DFT results

formula; symmetry; case; functional; remark; theoretical band-gap energy [eV]; measured
Sr2Ca2Bi2S; I4/mmm; (100) surface, 5.2 Å film; WC; -; 1.41; -
monoclinic CoPdNi₃; Cm; (010)-oriented surface, 6.4 Å thin film; r2SCAN meta-GGA; -; 0.00; -
monoclinic cobalt diselenide (CoSe₂); C2/m; -; OFR2; -; 0.00; CoSe2 (phase not stated): band gap 0 eV (a metal, no gap)
In4AlAs2Sb3; Imm2; (100) surface, 6.6 Å film; DFT-LDA; doubtful: the gap is so narrow that the bands may be crossed or inverted; 0.13; -
tetragonal Pb₄SnTe₅; I4/mmm; -; HSE06 hybrid DFT; -; 0.89; Pb0.8Sn0.2Te (alloy, Fm-3m): band gap 0.21 eV (300 K, p-type, electrolyte contact, near-surface region, capacitance-voltage extrapolation)
tetragonal Zr₄CoPd; P4/mcc; (101)-oriented surface, 4.1 Å thin film; r2SCAN+rVV10; -; 0.00; -
B11 TiAu; P4/nmm; (100) surface, 5.0 Å film; HISS; -; 0.00; -
rhombohedral tin diselenide (SnSe₂); R-3m; ultrathin sheet, 1-layer slab; MS-PBEl; -; 1.09; bulk SnSe2 (phase not stated): band gap 1.0 eV (indirect, bulk)
SrAl; -; (11-20) surface slab, ca. 9 Å thick, outermost aluminum exchanged for indium; HSE06 hybrid DFT; -; 0.00; -
RbVBr₃; -; (10-10) surface slab, ca. 13 Å thick, outermost rubidium exchanged for sodium; HSE06 hybrid DFT; -; 2.99; -
monoclinic Rb₄Au₂O; C2/m; (010)-oriented surface, 4.3 Å thin film; HISS+SOC; -; 2.17; -
indium antimonide-IV; Cmcm; -; HSE12; -; 0.00; InSb (sphalerite, F-43m): band gap 0.17 eV (300 K, direct)